First-principles data

1. monoclinic LiMg6Zn2ScO10 (C2/m, #12), temperature: 300: self-consistent phonons (a learned potential corrected by r2SCAN, on DFT's structure as the potential relaxed it when warm) lowest static phonon frequency in the supercell at 300 K (SCPH, r2SCAN-corrected potential) 87 cm-1, lowest cell-doubling ω_static (SCPH, 300 K, r2SCAN-corrected MLP) 87 cm-1, static ω(Γ) of the lowest optical branch at T = 300 K (SCPH, ML potential corrected to r2SCAN) 131 cm-1, anharmonicity measure σ including zero-point motion at 300 K from SCPH with an r2SCAN-corrected potential 0.21, SCPH volume V at T = 300 K with an interatomic potential corrected to the r2SCAN level 9.65 Å^3/atom, vibrational free energy F_vib at T = 300 K (SCPH, r²SCAN-corrected ML potential) 49.0 meV/atom